Calculated properties

1. [AgI2]− in water, singlet state, linear geometry: B3LYP-D4/C-PCM with no outer waters maximum harmonic vibrational wavenumber 202 cm-1
2. aqueous [Sr(C6H4O2)(H2O)6], distorted dodecahedral, singlet, ligand bound by 2 phenolic O; ligand, in any protonation state: catecholate: B3LYP-D4/C-PCM with no outer waters maximum harmonic vibrational wavenumber 3850 cm-1
3. [Ru(C5H8NO4)(OH)(H2O)3]⁺ cation in water, octahedral, doublet, ligand bound by 1 amine N and 1 carboxyl O, protonated at carboxyl O; ligand, in any protonation state: L-glutamate: B3LYP-D4/C-PCM with no outer waters maximum harmonic vibrational wavenumber 3803 cm-1
4. [Ga(CHO2)(H2O)5]²⁺(aq), octahedral, singlet, ligand bound by 1 carboxyl O; ligand, in any protonation state: formate: B3LYP-D4/C-PCM with no outer waters maximum harmonic vibrational wavenumber 3790 cm-1
5. [Hg(OH)(H2O)2]⁺ cation in water, distorted T-shaped, singlet: B3LYP-D4/C-PCM with no outer waters maximum harmonic vibrational wavenumber 3834 cm-1
6. aqueous [Mg(C2H6O7P2)(H2O)4], octahedral, singlet, ligand bound by 2 phosphoryl O, protonated at alcohol O and phosphoryl O ×2; ligand, in any protonation state: 1-hydroxyethane-1,1-diphosphonate: B3LYP-D4/C-PCM with no outer waters maximum harmonic vibrational wavenumber 3841 cm-1
7. aqueous [Au(NH3)3(OH)]²⁺, square planar, singlet: B3LYP-D4/C-PCM with no outer waters maximum harmonic vibrational wavenumber 3747 cm-1
8. aqueous-phase [ReO3Cl(H2O)2], singlet state, distorted octahedral geometry: B3LYP-D4/C-PCM with no outer waters maximum harmonic vibrational wavenumber 3798 cm-1
9. aqueous-phase [W(OH)4(H2O)2], distorted octahedral, triplet: B3LYP-D4/C-PCM with no outer waters maximum harmonic vibrational wavenumber 3812 cm-1
10. aqueous C5H6N⁺, singlet; ligand, in any protonation state: pyridine: B3LYP-D4/C-PCM with no outer waters maximum harmonic vibrational wavenumber 3528 cm-1
11. [SeO4]²⁻(aq), tetrahedral coordination, spin singlet: B3LYP-D4/C-PCM with no outer waters maximum harmonic vibrational wavenumber 809 cm-1
12. [Cu(C3H4N2)(OH)(H2O)3]⁺ cation in water, square pyramidal, doublet, ligand bound by 1 ring N, protonated at ring N; ligand, in any protonation state: imidazole: B3LYP-D4/C-PCM with no outer waters maximum harmonic vibrational wavenumber 3841 cm-1
13. C2HO4⁻ in water, singlet, protonated at carboxyl O; ligand, in any protonation state: oxalate: B3LYP-D4/C-PCM with no outer waters maximum harmonic vibrational wavenumber 3506 cm-1
14. [Sn(OH)(H2O)3]⁺ cation in water, distorted seesaw, singlet: B3LYP-D4/C-PCM with no outer waters maximum harmonic vibrational wavenumber 3821 cm-1
15. aqueous species Cu(C3H2O4)2(H2O)³⁻, T-shaped, singlet, ligand bound by 2 carboxyl O; ligand, in any protonation state: malonate: B3LYP-D4/C-PCM with no outer waters maximum harmonic vibrational wavenumber 3486 cm-1
16. [Ni(C6H5O3)(H2O)4]⁺ cation in water, octahedral, triplet, ligand bound by 1 carbonyl O and 1 phenolic O; ligand, in any protonation state: maltolate: B3LYP-D4/C-PCM with no outer waters maximum harmonic vibrational wavenumber 3827 cm-1
17. [Bi(H3SiO4)(H2O)7]²⁺(aq), dodecahedral, singlet, ligand bound by 1 O, protonated at O ×3; ligand, in any protonation state: silicate: B3LYP-D4/C-PCM with no outer waters maximum harmonic vibrational wavenumber 3838 cm-1
18. aqueous-phase [FeF3(H2O)3], high-spin octahedral, S = 5/2: B3LYP-D4/C-PCM with no outer waters maximum harmonic vibrational wavenumber 3822 cm-1
19. aqueous [Sb(OH)2(H2O)2]⁺, seesaw, singlet: B3LYP-D4/C-PCM with no outer waters maximum harmonic vibrational wavenumber 3794 cm-1
20. [CeF(H2O)7]²⁺(aq), distorted dodecahedral, doublet: B3LYP-D4/C-PCM with no outer waters maximum harmonic vibrational wavenumber 3841 cm-1
21. aqueous species Ga(C3H4N2)(H2O)5³⁺, octahedral, singlet, ligand bound by 1 ring N, protonated at ring N; ligand, in any protonation state: imidazole: B3LYP-D4/C-PCM with no outer waters maximum harmonic vibrational wavenumber 3789 cm-1
22. aqueous-phase [Cu(C7H3NO4)(H2O)2], square pyramidal, doublet, ligand bound by 2 carboxyl O and 1 ring N; ligand, in any protonation state: dipicolinate: B3LYP-D4/C-PCM with no outer waters maximum harmonic vibrational wavenumber 3838 cm-1
23. aqueous-phase [PbCl2(H2O)], trigonal-pyramidal geometry, singlet state: B3LYP-D4/C-PCM with no outer waters maximum harmonic vibrational wavenumber 3814 cm-1
24. [Hf(NH3)(OH)2(H2O)5]²⁺(aq), CN 8 dodecahedron, mult. = 1: B3LYP-D4/C-PCM with no outer waters maximum harmonic vibrational wavenumber 3831 cm-1
25. aqueous-phase [MoF(OH)3(H2O)2], distorted octahedral, triplet: B3LYP-D4/C-PCM with no outer waters maximum harmonic vibrational wavenumber 3827 cm-1
26. [NbO(C4H4O6)(OH)2]− in water, distorted octahedral, singlet, ligand bound by 1 alcohol OH and 2 carboxyl O, protonated at alcohol O and coordinated alcohol O; ligand, in any protonation state: L-tartrate: B3LYP-D4/C-PCM with no outer waters maximum harmonic vibrational wavenumber 3793 cm-1
27. [MoO(OH)2(H2O)3]⁺ cation in water, distorted octahedron, spin multiplicity 2: B3LYP-D4/C-PCM with no outer waters maximum harmonic vibrational wavenumber 3818 cm-1
28. [Au(NH2OH)(H2O)]⁺ cation in water, linear, singlet, ligand bound by 1 amine N, protonated at O on N; ligand, in any protonation state: hydroxylamine: B3LYP-D4/C-PCM with no outer waters maximum harmonic vibrational wavenumber 3775 cm-1
29. [Fe(OH)(H2O)5]⁺ cation in water, spin quintet, in an octahedral ligand field: B3LYP-D4/C-PCM with no outer waters maximum harmonic vibrational wavenumber 3835 cm-1
30. [Ga(CH3N5)(OH)2(H2O)3]⁺ cation in water, octahedral, singlet, ligand bound by 1 ring N, protonated at ring N; ligand, in any protonation state: 5-aminotetrazolate: B3LYP-D4/C-PCM with no outer waters maximum harmonic vibrational wavenumber 3826 cm-1
31. aqueous [PtCl5(OH)]²⁻, octahedral, singlet: B3LYP-D4/C-PCM with no outer waters maximum harmonic vibrational wavenumber 3755 cm-1
32. aqueous species Au(NH3)4³⁺, singlet, square-planar structure: B3LYP-D4/C-PCM with no outer waters maximum harmonic vibrational wavenumber 3521 cm-1